Bi3ScSe4Te2 in Cm; PET-OMat-S+D3(BJ) (machine-learned potential); compression modulus 36 GPa
zircon GdO4V, -2.4% uniaxial strain along [001], other dimensions held; r2SCAN; maximum site-projected spin moment 6.749 Bohr magnetons; ΔE vs. the undeformed cell 8.738 meV/atom; uniaxial stress (tension positive) -8.246 GPa
Ag3Cu2NiSn2 in R3m, at 8 GPa; LDA; electronic density of states near the Fermi level (within about 0.2 eV) 0.302 states/eV per atom
AgMgPd2 in Fm-3m; optB88-vdW; electronic density of states near the Fermi level (within about 0.2 eV) 0.226 states/eV per atom; G_Hill 24.08 GPa; aggregate Young's modulus Y (VRH) 67.36 GPa; energy relative to the P4/mmm phase 8.06 meV/atom; Poisson's ratio (Hill) 0.399